Simulation summary

- (20-21)[1-210] symmetric tilt grain boundary in AlB2-type TiB2: DFT-r2SCAN shortest B-B distance 1.67 Å, shortest B-Ti distance 2.29 Å, shortest Ti-Ti distance 2.71 Å
- CrB-type NbB: rev-vdW-DF2 shortest B-B distance 1.882 Å, shortest B-Nb distance 2.409 Å, shortest Nb-Nb distance 2.924 Å
- AlB2-type ZrB2 in P6/mmm: rev-vdW-DF2 shortest B-B distance 1.826 Å, shortest B-Zr distance 2.543 Å, shortest Zr-Zr distance 3.164 Å